Simulation summary

Formula & Space group & System & Theory & Result \\
\hline
cubic scandium nitride & - & (001) surface plane, 13.5 Å film & LAK & electron affinity χ 3.3 eV \\
CoNiCu intermetallic & P3m1 & - & DFT (PBEsol) & volume per atom 11 Å^3/atom \\